{"formula": "Ni₂ScSbO₆", "sg": "R3, No. 146", "xc": "r2SCAN+U", "nearest neighbours (Sb–O) [Å]": 1.97, "nearest neighbours (Ni–O) [Å]": 2.04, "nearest neighbours (Sc–O) [Å]": 2.05}
{"formula": "antiperovskite Na₃OCl(1 0 0) surface", "case": "half a layer of NaCl termination above Na₂O, from the bulk band edges", "xc": "HSE06", "ionization potential [eV]": 4.45}
{"formula": "BaPt(PO4)2", "sg": "C2/m", "case": "(11-2) surface, ending in O over O and O, from the bulk band edges", "xc": "HSE06", "electron affinity [eV]": 4.57}
{"formula": "YHfRu2", "sg": "P4/mmm", "case": "(100) surface, ending in half a plane of YHf over 2 Ru", "xc": "r²SCAN", "surface energy [J/m²]": 2.55}
{"formula": "Pd₃P₂S₈", "sg": "P3̄m1, No. 164", "xc": "r2SCAN+rVV10", "computed least direct gap [eV]": 1.83}
{"formula": "SrLa₂O₄", "sg": "Fd3̄m, No. 227", "case": "point defect Cl_O", "xc": "r2SCAN with HSE06 band edges", "remark": "further charges may be stable", "transition level above valence band (+1/-1) [eV]": 5.09, "transition level below conduction band (+1/-1) [eV]": 0.05}
{"formula": "C6H2Cl4InN2S4", "sg": "Cmcm", "case": "(001) surface, ending in 0.5 Cl (out of S2Cl) over half a plane of InCl2, N, S2Cl0.5 (out of S2Cl), 2 C, C2H2, 2 C and S2Cl, from the bulk band edges", "xc": "HSE06", "ionization potential [eV]": 6.85}
{"formula": "Ruddlesden-Popper Ba₂SnO₄(1 1 0) surface", "sg": "I4/mmm, No. 139", "case": "half a layer of O termination above Ba₂SnO₂", "xc": "r²SCAN", "surface energy [J/m²]": 0.99}
{"formula": "stannite Cu2CdGeSe4", "sg": "I-42m", "case": "Al on Ge's site, in the growth that favours it most", "xc": "r2SCAN with HSE06 band edges", "formation energy with Fermi level at valence band top (charge 0) [eV]": 0.86, "formation energy with Fermi level at valence band top (charge -1) [eV]": 0.92}
{"formula": "β-Ga₂O₃", "case": "(Be_Ga–Zr_Ga) defect complex", "xc": "r²SCAN", "lowest energy found relative to the nearest pair (charge 0, 4.47 Å apart) [eV]": 0.36}
{"formula": "rutile SnO₂(1 1 0) surface", "case": "O termination above Sn₂O₂, from the bulk band edges", "experimental value": "SnO2 (P42/mnm): electron affinity 4.3 eV", "xc": "r²SCAN", "electron affinity [eV]": 6.48}
{"formula": "Bi₃InTe₆", "sg": "R3m, No. 160", "xc": "r2SCAN+rVV10", "energy above hull [meV/atom]": 11, "cohesive energy [eV/atom]": 2.83, "density [g/cm³]": 7.35, "formation energy with spin-orbit coupling [eV/atom]": -0.236}
{"formula": "InSiS₃", "sg": "C2/m, No. 12", "case": "point defect V_S, site 4i at 0.43 0 0.74", "xc": "r2SCAN+rVV10 with HSE06 band edges", "remark": "further charges may be stable", "unpaired electrons (charge 0)": 0.00, "unpaired electrons (charge -1)": 1, "unpaired electrons (charge -2)": 0.00}
{"formula": "MnV₂O₄(1 1 0) surface", "sg": "I4₁/a, No. 88", "case": "half a layer of Mn termination above 2 O", "xc": "r2SCAN+U", "mean surface energy [J/m²]": 1.46, "filled surface states above valence top [eV]": 0.22, "empty surface states below conduction bottom [eV]": 0.10, "mean tensile surface stress averaged over directions [N/m]": 0.7}
{"formula": "CsTi₂Cl₇(1 0 1̄) surface", "sg": "P2₁/m, No. 11", "case": "Cl termination above 2 Cl, from the bulk band edges", "xc": "r2SCAN+U+rVV10", "electron affinity [eV]": 4.35}
{"formula": "As2Te0.722Se2.278", "sg": "C2/m", "case": "random alloy", "xc": "HSE06", "computed band gap with spin-orbit coupling [eV]": 0.92, "computed least direct gap [eV]": 1.08, "computed gap bowing [eV]": 0.33}